Computed values

formula	symmetry	case	functional	remark	result
phenacite-type Ge3N4	-	(0001) biaxial strain, ε = -3%	CHGNet 0.3.0+D3(BJ) (machine-learned potential)	-	energy relative to the unstrained cell 19.48 meV/atom; mean in-plane stress, positive in tension -8.267 GPa
Pt3Se4Te2	P-3m1	+1.5% biaxial strain in (0001), no Poisson relaxation	PBE+D3(BJ)	-	energy relative to the unstrained cell 6.736 meV/atom; mean in-plane stress, positive in tension 3.335 GPa
WGeSiO6	P2	(001) biaxial strain, ε = -2%	PET-MAD-S 1.6 (machine-learned potential)	-	energy relative to the unstrained cell 5.745 meV/atom; mean in-plane stress, positive in tension -2.968 GPa
In4PAs3	Pmm2	+2.4% biaxial strain in (001), no Poisson relaxation	PET-MAD-S 1.6 (machine-learned potential)	-	energy relative to the unstrained cell 11.92 meV/atom; mean in-plane stress, positive in tension 2.739 GPa
ZnGeSi2N4	I-4	under uniaxial strain of -2% in the [001] direction	GGA-PBEsol	-	energy relative to the unstrained cell 1.373 meV/atom; uniaxial stress, positive in tension -1.768 GPa
Cu2ZnGeTe4	I-42m	+2.4% biaxial strain in the (001) plane	PBE+D3(BJ)	-	energy relative to the unstrained cell 5.436 meV/atom; mean in-plane stress, positive in tension 1.289 GPa
CaI2	Pnnm	under uniaxial strain of +1.6% in the [010] direction	r2SCAN meta-GGA	-	energy relative to the unstrained cell 0.610 meV/atom; uniaxial stress, positive in tension 0.295 GPa
In4GaSb5	Cm	(001) biaxial strain, ε = -2.4%	GGA-PBE	doubtful	energy relative to the unstrained cell 8.795 meV/atom
SnSiC2	P-4m2	(100) biaxial strain, ε = -0.5%	GGA-PBEsol	-	energy relative to the unstrained cell 0.879 meV/atom; mean in-plane stress, positive in tension -2.100 GPa
HgS	P6_3mc	+2% uniaxial deformation along [11-20], cell otherwise fixed	SevenNet-l3i5 (machine-learned potential)	-	energy relative to the unstrained cell 2.294 meV/atom; uniaxial stress, positive in tension 1.349 GPa
brookite (TiO2)	-	(100) biaxial strain, ε = +1.5%	rigid-ion Morse (force field)	-	energy relative to the unstrained cell 5.415 meV/atom; mean in-plane stress, positive in tension 5.185 GPa
LaBiAl2O6	R32	+2% biaxial strain in (0001), no Poisson relaxation	MACE-MPA-0 (machine-learned potential)	-	energy relative to the unstrained cell 12.18 meV/atom; mean in-plane stress, positive in tension 8.346 GPa
NiO	-	nanosheet, both in-plane lattice constants changed by -1.5%	rigid-ion Morse (force field)	-	energy relative to the unstrained cell 10.31 meV/atom; mean in-plane stress, positive in tension -2.872 N/m
Ti2CN	Pmm2	-0.8% uniaxial strain along [010]	GFN1-xTB (tight binding)	-	energy relative to the unstrained cell 0.642 meV/atom; uniaxial stress, positive in tension -2.684 GPa
15R-ZnS	R3m	+6.75% shear strain between [11-20] and [1-100]	Stillinger-Weber (force field)	-	energy relative to the unstrained cell 7.433 meV/atom; shear stress 2.066 GPa
LuGa2AlO6	Cm	-1.5% biaxial strain in the (001) plane	PET-OMAD-S (machine-learned potential)	-	energy relative to the unstrained cell 4.109 meV/atom; mean in-plane stress, positive in tension -3.784 GPa
PtPdNi2Ge4	Pm	(001) biaxial strain, ε = +2%	GGA-PBEsol	-	energy relative to the unstrained cell 7.284 meV/atom; mean in-plane stress, positive in tension 3.854 GPa
CaBaHfZrO6	Pm	under uniaxial strain of +3% in the [100] direction	r2SCAN meta-GGA	-	energy relative to the unstrained cell 6.482 meV/atom; uniaxial stress, positive in tension 5.058 GPa
perovskite KMgF3	-	under uniaxial strain of -1.5% in the [110] direction	PET-OMat-S (machine-learned potential)	-	energy relative to the unstrained cell 1.028 meV/atom; uniaxial stress, positive in tension -1.658 GPa
Ru2PAs	Pmc21	+6.75% shear strain between [010] and [001]	PET-MAD-S 1.6 (machine-learned potential)	-	energy relative to the unstrained cell 14.04 meV/atom; shear stress 4.216 GPa
CdHg3Te4	P-4m2	+1.5% shear, axes [100] and [001]	Stillinger-Weber (force field)	-	energy relative to the unstrained cell 0.449 meV/atom; shear stress 0.293 GPa
Ta2NiS5	Cmcm	+1% biaxial strain in the (010) plane, other dimensions held	DFT-LDA	-	energy relative to the unstrained cell 2.457 meV/atom; mean in-plane stress, positive in tension 2.139 GPa
BaSrHfZrO6	Pmmm	+1% uniaxial strain along [001], other dimensions held	PET-OMat-S+D3(BJ) (machine-learned potential)	-	energy relative to the unstrained cell 1.295 meV/atom; uniaxial stress, positive in tension 2.824 GPa
IrPtSi2	P2_1/m	(001) biaxial strain, ε = +1.5%	PET-OMAD-S (machine-learned potential)	-	energy relative to the unstrained cell 6.678 meV/atom; mean in-plane stress, positive in tension 4.728 GPa
Ga3PAs2	P3m1	+0.75% shear, axes [0001] and [1-100]	GFN1-xTB (tight binding)	-	energy relative to the unstrained cell 0.115 meV/atom; shear stress 0.210 GPa
Mg2NCl	R-3m	+4.5% shear strain between [11-20] and [1-100]	GGA-PBEsol	-	energy relative to the unstrained cell 7.541 meV/atom; shear stress 3.860 GPa
HfNbO4	P-4m2	under uniaxial strain of -1.5% in the [100] direction	MACE-MPA-0 (machine-learned potential)	-	energy relative to the unstrained cell 1.448 meV/atom; uniaxial stress, positive in tension -2.799 GPa
Ti2NbCN2	Amm2	+1% biaxial strain in the (100) plane	PET-OMAD-S (machine-learned potential)	-	energy relative to the unstrained cell 3.799 meV/atom; mean in-plane stress, positive in tension 5.941 GPa
In2PAs	I-42d	+1.5% uniaxial deformation along [001], cell otherwise fixed	r2SCAN+D4	-	energy relative to the unstrained cell 1.710 meV/atom; uniaxial stress, positive in tension 1.355 GPa
1T-HfSe2	P-3m1	(0001) biaxial strain, ε = -1%	PBE+D3(BJ)	-	energy relative to the unstrained cell 2.622 meV/atom; mean in-plane stress, positive in tension -1.473 GPa
Pb2STe	R-3m	(11-20) biaxial strain, ε = +0.5%	PET-OMAD-S (machine-learned potential)	-	energy relative to the unstrained cell 0.375 meV/atom; mean in-plane stress, positive in tension 0.406 GPa
In2AlAs3	I-4m2	under uniaxial strain of -1% in the [110] direction	r2SCAN meta-GGA	-	energy relative to the unstrained cell 0.496 meV/atom; uniaxial stress, positive in tension -0.582 GPa